Simulation summary

ordered In0.75Ga0.25Se, isolated sheet
functional: vdW-DF-cx
remark: doubtful
CBM depth below vacuum: 4.6 eV

KYO2 (space group P63/mmc), (11-20) surface, thickness t = 5.1 Å
functional: TM
CBM depth below vacuum: 1.4 eV

ZnBr2 (space group I-42d), (110) surface, 6.1 Å film
functional: SOGGA
CBM depth below vacuum: 3.6 eV

RbVCl6 (space group C2/m), (010) surface, 17.2 Å film
functional: r2SCAN
CBM depth below vacuum: 6.5 eV

HgI2, neutral Hg vacancy in a sheet, supercell of 24 atoms
functional: r2SCAN
remark: doubtful
CBM depth below vacuum: 4.7 eV

Ca3InN3 (space group P63/m), (0001) surface, thickness t = 12.5 Å
functional: r2SCAN+SOC
CBM depth below vacuum: 3.0 eV

KCuTe (space group P-6m2), (11-20) surface, thickness t = 6.6 Å
functional: LDA
CBM depth below vacuum: 2.8 eV

AlP (space group P42/mnm), (001) surface, thickness t = 11.7 Å
functional: r2SCAN
CBM depth below vacuum: 3.7 eV

BeZn3SeTe3 (space group Cm), (010) surface, thickness t = 10.3 Å
functional: PBEsol+D3(BJ)
CBM depth below vacuum: 3.5 eV

ordered AlP0.6As0.4, slab cut parallel to the (010) plane, ~8 Å thick ({110} of the parent cubic lattice)
functional: HSE06
CBM depth below vacuum: 4.2 eV

Ga2AlB2P5 (space group Cm), (010) surface, thickness t = 7.1 Å
functional: MS1
CBM depth below vacuum: 4.3 eV

CsRb2MgBr5 (space group Immm), (100) surface, thickness t = 7.9 Å
functional: LDA
CBM depth below vacuum: 2.1 eV

ullmannite-type IrBiTe, (001) surface, thickness t = 16.3 Å
functional: r2SCAN
CBM depth below vacuum: 4.5 eV

Zr2N2O (space group I4/mmm), (100) surface, thickness t = 12.0 Å
functional: r2SCAN+rVV10
CBM depth below vacuum: 2.5 eV

Mn2SnS6 (space group C2/m), isolated sheet, 2L
functional: HISS
CBM depth below vacuum: 5.8 eV

RbSmSe2 (space group R-3m), (11-20) surface, 4.3 Å film
functional: r2SCAN+SOC
CBM depth below vacuum: 4.4 eV

ZnTa2O6 (space group Imm2), (100) surface, thickness t = 11.3 Å
functional: HISS
CBM depth below vacuum: 2.6 eV

A-type Gd2O3, (0001) surface, thickness t = 17.5 Å
functional: r2SCAN
CBM depth below vacuum: 1.9 eV
lab value: Gd2O3 (Ia-3): electron affinity 2.5 eV

Pb4SnS5 (space group C2/m), (110) surface, thickness t = 7.8 Å
functional: r2SCAN
CBM depth below vacuum: 3.5 eV

TiVO4 (space group Imm2), (010) surface, 5.6 Å film
functional: HSE06
CBM depth below vacuum: 4.4 eV

Pb2HgO2Cl2 (space group C2/m), isolated sheet, 1-layer
functional: rev-vdW-DF2
CBM depth below vacuum: 3.4 eV

ordered Mg0.2Cd0.8Se (space group Cm), (010) surface, thickness t = 8.6 Å
functional: PBEsol
CBM depth below vacuum: 4.2 eV

AgAlS2 (space group Pna21), (100) surface, thickness t = 16.4 Å
functional: r2SCAN+D4
CBM depth below vacuum: 3.9 eV

AgCl (space group P42/mnm), (110) surface, thickness t = 7.5 Å
functional: HSE06
remark: doubtful: the cells may differ in a second way, such as a distortion that only some of them made, so their differences needn't come from the stated change
CBM depth below vacuum: 3.9 eV
lab value: AgCl (Fm-3m): electron affinity 3 eV

Li2O (space group Fm-3m), (311) surface, thickness t = 13.8 Å
functional: LDA
CBM depth below vacuum: 1.7 eV

MgCdZnTe3, slab cut parallel to the (010) plane, ≈9-Å-thick layer with the outermost Te substituted by Se, indices in the ordered crystal's lattice basis
functional: HSE06
CBM depth below vacuum: 3.6 eV

In2Al2BAs5 (space group R3m), (11-20) surface, thickness t = 4.0 Å
functional: r2SCAN+D3(BJ)-ATM
CBM depth below vacuum: 3.7 eV

Hf3S5Te (space group P31m), isolated sheet, 4L
functional: mBEEF
remark: doubtful
CBM depth below vacuum: 5.1 eV

MgCN2 (space group R-3m), (11-20) surface, 8.2 Å film
functional: BLYP
CBM depth below vacuum: 1.7 eV

BaMgAsF (space group P4/nmm), (100) surface, thickness t = 10.9 Å
functional: r2SCAN
CBM depth below vacuum: 2.2 eV

Tl2ZnF4 (space group I4/mmm), (100) surface, thickness t = 10.3 Å
functional: EV93
CBM depth below vacuum: 2.3 eV

Zr2Sn3S5Se5 (space group Cm), isolated sheet, 2L
functional: r2SCAN
CBM depth below vacuum: 5.9 eV